formula  case  functional  remark  nuclear quadrupole coupling constant C_Q of ¹⁷O [MHz]
melt-quenched amorphous InGaZnO$_4$ (quench rate 3 K/ps)  O atom (bonded to 2 In and 1 Ga; 3.91 Å from the defect) at an O vacancy (charge +2; the missing O was bonded to 2 In, 1 Ga and 1 Zn; nearest metals In at 2.4 Å, In at 2.5 Å, Zn at 2.5 Å, Ga at 2.9 Å and Ga at 3.4 Å)  LAK on r2SCAN geometries  such values missed their lab check; a learned potential made the glass  5.21